Calculated properties

At the r2SCAN+rVV10 level, Mg,Nb-codoped polar orthorhombic ZrO2 (Pca2₁) with 3.12% Mg and 6.25% Nb on the cation sites (relaxed lattice parameters and positions (zero stress), one Zr29Nb2MgO64 SQS, no configurational averaging) (remark: not checked against measurements) shows a Hill bulk modulus of 202 GPa and a Hill shear modulus of 106 GPa.
At the r2SCAN meta-GGA level, polar orthorhombic HfO2 whose cation sites are 3.12% La and 3.12% Gd, with 1.56% of the O sites vacant to compensate (relaxed lattice parameters and positions (zero stress), one Hf30LaGdO63 SQS, no configurational averaging) (remark: not checked against measurements) shows a Hill bulk modulus of 206 GPa and a Hill shear modulus of 108 GPa.
At the HSE06 hybrid DFT level, Y,Nb-codoped polar orthorhombic ZrO2 (Pca2₁) with 3.12% Y and 3.12% Nb on the cation sites (relaxed lattice parameters and positions (zero stress), one Zr30YNbO64 SQS, no configurational averaging) (remark: not checked against measurements) shows a Hill bulk modulus of 201 GPa and a Hill shear modulus of 106 GPa.
At the r2SCAN+rVV10 level, Al,Ta-codoped polar orthorhombic HfO2 (Pca2₁) with 6.25% Al and 6.25% Ta on the cation sites (relaxed lattice parameters and positions (zero stress), one Hf28Al2Ta2O64 SQS, no configurational averaging) (remark: not checked against measurements) shows a Hill bulk modulus of 208 GPa and a Hill shear modulus of 112 GPa.
According to r2SCAN meta-GGA, cation–anion codoped Pca2₁ ZrO2 (Ga on 12.5% of cation sites, F on 6.25% of anion sites) (relaxed lattice parameters and positions (zero stress), one Zr28Ga4O60F4 SQS, no configurational averaging) (remark: not checked against measurements; uncertain, as one strain is very soft) has a Hill bulk modulus of 175 GPa and a Hill shear modulus of 77 GPa.
At the DFT (PBEsol) level, polar orthorhombic (Pca21) ZrO2 with Ti on 3.12% of the cation sites (relaxed lattice parameters and positions (zero stress), one Zr31TiO64 SQS, no configurational averaging) (remark: not checked against measurements) shows a Hill bulk modulus of 197 GPa and a Hill shear modulus of 101 GPa.
According to DFT-LDA, polar orthorhombic (Pca21) ZrO2 with Ti on 25% of the cation sites (relaxed lattice parameters and positions (zero stress), one Zr24Ti8O64 SQS, no configurational averaging) (remark: not checked against measurements; uncertain, as one strain is very soft) has a Hill bulk modulus of 193 GPa and a Hill shear modulus of 101 GPa.
According to r2SCAN+rVV10, (Al,Y):Hf0.5Zr0.5O2, tetragonal P42/nmc, 6.25% Al plus 6.25% Y cation-site substitution with compensating vacancies on 3.12% of O sites (relaxed lattice parameters and positions (zero stress), one Hf14Zr14Al2Y2O62 SQS, no configurational averaging) (remark: not checked against measurements; the tetragonal cell is distorted, and is tetragonal only on average) has a Hill bulk modulus of 211 GPa and a Hill shear modulus of 84 GPa.
At the r2SCAN+rVV10 level, the tetragonal P42/nmc phase of HfO2 with Mo substituting on 12.5% of the cation sublattice, charge-balanced by vacancies on 6.25% of the cation sites (relaxed lattice parameters and positions (zero stress), one Hf26Mo4O64 SQS, no configurational averaging) (remark: not checked against measurements; the tetragonal cell is distorted, and is tetragonal only on average) shows a Hill bulk modulus of 164 GPa and a Hill shear modulus of 59 GPa.
At the HSE06 hybrid DFT level, Sc,Ta-codoped polar orthorhombic ZrO2 (Pca2₁) with 6.25% Sc and 6.25% Ta on the cation sites (relaxed lattice parameters and positions (zero stress), one Zr28Sc2Ta2O64 SQS, no configurational averaging) (remark: not checked against measurements) shows a Hill bulk modulus of 203 GPa and a Hill shear modulus of 108 GPa.
According to DFT-LDA, Ba,Nb-codoped polar orthorhombic HfO2 (Pca2₁) with 3.12% Ba and 6.25% Nb on the cation sites (relaxed lattice parameters and positions (zero stress), one Hf29Nb2BaO64 SQS, no configurational averaging) (remark: not checked against measurements) has a Hill bulk modulus of 222 GPa and a Hill shear modulus of 111 GPa.
At the DFT (PBEsol) level, Y-doped polar orthorhombic Hf0.25Zr0.75O2 (Pca2₁) with Y on 12.5% of cation sites and charge-compensating vacancies on 3.12% of O sites (relaxed lattice parameters and positions (zero stress), one Zr21Hf7Y4O62 SQS, no configurational averaging) (remark: not checked against measurements; a more distorted form of the stress-free polar phase is lower) shows a Hill bulk modulus of 201 GPa and a Hill shear modulus of 83 GPa.
According to r2SCAN+rVV10, polar orthorhombic ZrO2 whose cation sites are 12.5% La and 6.25% Ce, with 3.12% of the O sites vacant to compensate (relaxed lattice parameters and positions (zero stress), one Zr26La4Ce2O62 SQS, no configurational averaging) (remark: not checked against measurements; the polar phase is strongly distorted) has a Hill bulk modulus of 199 GPa and a Hill shear modulus of 84 GPa.
At the r2SCAN meta-GGA level, Ca-doped polar orthorhombic Hf0.5Zr0.5O2 (Pca2₁) with Ca on 6.25% of cation sites and charge-compensating vacancies on 3.12% of O sites (relaxed lattice parameters and positions (zero stress), one Hf15Zr15Ca2O62 SQS, no configurational averaging) (remark: not checked against measurements) shows a Hill bulk modulus of 203 GPa and a Hill shear modulus of 97 GPa.
According to r2SCAN+rVV10, Sr-doped polar orthorhombic Hf0.5Zr0.5O2 (Pca2₁) with Sr on 9.38% of cation sites and charge-compensating vacancies on 4.69% of O sites (relaxed lattice parameters and positions (zero stress), one Zr15Hf14Sr3O61 SQS, no configurational averaging) (remark: not checked against measurements) has a Hill bulk modulus of 194 GPa and a Hill shear modulus of 83 GPa.
According to DFT (PBEsol), Al-doped polar orthorhombic (Pca2_1) ZrO2 with Al on 6.25% of cation sites, compensating vacancies on 1.56% and uncompensated vacancies on 1.56% of the O sites (relaxed lattice parameters and positions (zero stress), one Zr30Al2O62 SQS, no configurational averaging) (remark: not checked against measurements; uncertain, as one strain is very soft) has a Hill bulk modulus of 191 GPa and a Hill shear modulus of 84 GPa.